Task: estimate the rev-vdW-DF2 result for an adlayer of atomic O on Al-terminated Al3Ti(110) (1.4 nm² cell).
Answer: eΦ at an adsorbate coverage of 0.7 per nm² 4.27 eV and adsorbate Bader charge, averaged over the adlayer, at 0.7 adsorbates/nm² -1.65 e

Q: What does RPBE on rescaled r2SCAN geometries give for a free-standing 1.81 nm thick (111) film of ruthenium aluminide [Pm-3m, no. 221] (21 atomic layers, both faces Al-terminated) (remark: this method missed its lab check on elements' work functions)?
A: The workfunction ϕ is 4.37 eV.

Q: What does PBEsol on rescaled r2SCAN geometries give for a free-standing 0.22 nm thick (0001) film of osmium [P63/mmc, no. 194] (1 atomic layer) (remark: this method missed its lab check on elements' work functions; the relaxation wasn't fully converged)?
A: The workfunction ϕ is 6.00 eV.

Task: estimate the r2SCAN+rVV10 result for Ti grown pseudomorphically on Os(0001) (1 monolayer).
Answer: vacuum level relative to the Fermi level 4.41 eV, closest film–substrate contact to Os, first film layer 2.63 Å, Bader partial charge per atom in the first layer 0.51 e, abs(μ_spin) per atom (Hirshfeld, top layer) 0.95 μB and top-layer d-band centroid relative to the Fermi energy 1.22 eV

Task: estimate the RPBE on rescaled r2SCAN geometries result for a free-standing 0.72 nm thick (100) film of NiAl [Pm-3m] (5 atomic layers, both faces Al-terminated, with 6.1 F atoms/nm² adsorbed in an ordered layer on the top face) (remark: this method missed its lab check on elements' work functions).
Answer: average work function of the top and bottom surfaces 4.83 eV

Q: What does PBEsol on rescaled r2SCAN geometries give for a free-standing 0.75 nm diameter [100] nanowire of molybdenum [Im-3m, no. 229] (9 atoms per repeat) (remark: this method missed its lab check on elements' work functions)?
A: The workfunction ϕ is 4.07 eV.

Q: What does rev-vdW-DF2 give for atomic F overlayer on the N-Ti co-terminated (100) face of TiN (1.07 nm² cell)?
A: The eΦ at an adsorbate coverage of 7.5 per nm² is 6.59 eV, the adsorbate Bader charge, averaged over the adlayer, at 7.5 adsorbates/nm² is -0.58 e, the eΦ at an adsorbate coverage of 9.3 per nm² is 7.04 eV, the adsorbate Bader charge, averaged over the adlayer, at 9.3 adsorbates/nm² is -0.56 e, the eΦ at an adsorbate coverage of 11.2 per nm² is 7.45 eV and the adsorbate Bader charge, averaged over the adlayer, at 11.2 adsorbates/nm² is -0.54 e.

Task: estimate the rev-vdW-DF2 result for NH2 on Ni-terminated delta-Ni2Si(100), cell setting b < a < c (1.05 nm² cell) (remark: the surface itself rearranges; at best metastable in rev-vdW-DF2; a forced packing, past saturation).
Answer: eΦ at an adsorbate coverage of 15.3 per nm² 3.36 eV and adsorbate Bader charge, averaged over the adlayer, at 15.3 adsorbates/nm² -0.59 e

Task: estimate the rev-vdW-DF2 result for an adlayer of CN on Si-terminated IrSi(011) (axes b < a < c) (1.57 nm² cell) (remark: the surface itself rearranges; at best metastable in rev-vdW-DF2).
Answer: eΦ at an adsorbate coverage of 12.7 per nm² 9.32 eV and adsorbate Bader charge, averaged over the adlayer, at 12.7 adsorbates/nm² -0.60 e

Q: What does r2SCAN on rescaled PBEsol geometries give for a free-standing 0.61 nm diameter [2-1-10] nanowire of cobalt [P63/mmc, no. 194] (7 atoms per repeat) (remark: this method missed its lab check on elements' work functions)?
A: The workfunction ϕ is 4.32 eV.

Q: What does rev-vdW-DF2 give for CH3C adsorbed on Rh(211) (1.07 nm² cell)?
A: The eΦ at an adsorbate coverage of 9.4 per nm² is 3.23 eV, the adsorbate Bader charge, averaged over the adlayer, at 9.4 adsorbates/nm² is -0.27 e, the eΦ at an adsorbate coverage of 11.2 per nm² is 3.05 eV and the adsorbate Bader charge, averaged over the adlayer, at 11.2 adsorbates/nm² is -0.26 e.

Task: estimate the PBEsol on rescaled r2SCAN geometries result for a free-standing 1.14 nm thick (110) film of tungsten disilicide [I4/mmm, no. 139] (5 atomic layers) (remark: this method missed its lab check on elements' work functions).
Answer: workfunction ϕ 4.37 eV

Q: What does r2SCAN+rVV10 give for Re grown pseudomorphically on Os(0001) (2 monolayers)?
A: The vacuum level relative to the Fermi level is 5.19 eV, the closest film–substrate contact to Os, first film layer is 2.73 Å, the Bader partial charge per atom in the first layer is 0.20 e, the abs(μ_spin) per atom (Hirshfeld, top layer) is 0.00 μB and the top-layer d-band centroid relative to the Fermi energy is -0.51 eV.

Q: What does rev-vdW-DF2 give for an adlayer of acac on the Al/Co-terminated CoAl(110) surface (1.6 nm² cell, acac: acetylacetonate) (remark: the surface itself rearranges)?
A: The eΦ at an adsorbate coverage of 3.8 per nm² is 2.90 eV and the adsorbate Bader charge, averaged over the adlayer, at 3.8 adsorbates/nm² is -1.59 e.

Task: estimate the r2SCAN+rVV10 result for pseudomorphic Fe on Pt(110) (3 monolayers) (remark: the slab's magnetism may be an artefact).
Answer: vacuum level relative to the Fermi level 4.10 eV, closest film–substrate contact to Pt, first film layer 2.61 Å, Bader partial charge per atom in the first layer 0.54 e, abs(μ_spin) per atom (Hirshfeld, top layer) 3.18 μB and top-layer d-band centroid relative to the Fermi energy -1.32 eV

Task: estimate the r2SCAN+rVV10 result for one Cd atom on free-standing graphene with a trivacancy (where it lands, in a periodic sheet of 69 atoms).
Answer: WF, atom side 3.92 eV